Relaxed structures from a DFT study of the etch step (*Ge)2(*GeH)Si(OH) + H2O(g) → (*Ge)2Si(OH)2 + *GeH2 (H2O breaking the Si-Ge dimer bond) on Si0.5Ge0.5(100)-(2×1), with one H on each dimer atom

They can include metastable forms, forms that only their symmetry keeps from distorting, and reference structures, such as a clean host or a free molecule. Many lattices were held, and may come from another functional. Learned potentials proposed many of the starting structures, and made any amorphous part.

A slab (28 Ge, 26 H, 2 O and 28 Si atoms), relaxed in r2SCAN+rVV10 with the first 32 atoms held:
84
Lattice="11.0667 0 0 0 11.0667 0 0 0 27.5" pbc="T T F"
H 3.598 0.842 6.015
H 9.121 0.841 6.005
H 4.704 1.916 6.021
H 10.257 1.954 6.036
H 0.807 3.582 6.037
H 6.372 3.599 6.017
H 1.93 4.685 6.029
H 7.483 4.721 6.046
H 9.133 6.326 6.044
H 3.584 6.371 6
H 4.724 7.489 6.036
H 10.237 7.505 6.044
H 0.831 9.102 6.049
H 6.342 9.119 6.042
H 1.928 10.234 6.017
H 7.467 10.225 6.018
Ge 2.767 0 6.959
Ge 8.3 0 6.959
Si 0 2.767 6.959
Ge 5.533 2.767 6.959
Ge 2.767 5.533 6.959
Si 8.3 5.533 6.959
Si 0 8.3 6.959
Si 5.533 8.3 6.959
Si 1.383 1.383 8.343
Ge 6.917 1.383 8.343
Si 4.15 4.15 8.343
Ge 9.683 4.15 8.343
Si 1.383 6.917 8.343
Si 6.917 6.917 8.343
Ge 4.15 9.683 8.343
Ge 9.683 9.683 8.343
Si 2.721 2.81 9.673
Si 0.053 5.513 9.705
Ge 5.534 5.533 9.726
Ge 2.753 8.279 9.746
Si 8.255 8.302 9.689
Si 5.549 11.047 9.718
Ge 0 0.042 9.765
Ge 8.334 2.741 9.79
Ge 4.112 1.385 10.987
Ge 9.664 6.9 10.99
Si 1.368 4.127 11.137
Si 6.938 4.167 11.068
Si 1.392 9.695 11.069
Si 9.718 1.399 11.232
Ge 4.161 6.919 11.228
Ge 6.904 9.665 11.175
Ge 5.533 2.776 12.369
Si 8.278 5.548 12.368
Ge 11.048 8.316 12.384
Si 2.767 11.052 12.363
Si 0.034 2.766 12.58
Ge 2.72 5.5 12.624
Ge 8.343 11.061 12.639
Si 5.535 8.303 12.652
Si 1.452 1.285 13.821
Si 4.078 9.772 13.844
Ge 6.829 1.436 13.936
Ge 9.646 4.25 13.861
Si 6.993 6.847 13.856
Si 9.77 9.609 13.926
Ge 4.23 4.089 13.952
Ge 1.273 6.973 13.964
Si 5.002 0.442 15.116
Ge 3.272 2.171 15.133
Si 6.07 5.087 15.127
Ge 8.792 7.793 15.141
Ge 2.266 8.872 15.139
Si 0.507 10.589 15.072
Ge 7.778 3.327 15.156
Si 10.511 6.047 15.204
H 5.343 0.038 16.511
H 5.726 5.487 16.522
H 0.165 11.017 16.466
H 2.858 2.498 16.596
H 8.176 2.968 16.613
H 8.347 8.174 16.562
H 2.67 8.556 16.595
O 10.816 5.644 16.757
H 10.452 2.382 16.873
H 0.917 2.547 16.875
H 10.965 4.691 16.943
O 0.094 2.981 17.135
